DFT results

Within DFT-r2SCAN, Ba2HgO3 in R-3m is found to have a length of lattice vector a of 4.026 Å, a c lattice constant of 29.17 Å, a mass per unit volume of 6.366 g/cm3 and an average nearest-neighbor distance ⟨d_NN⟩ of 2.348 Å.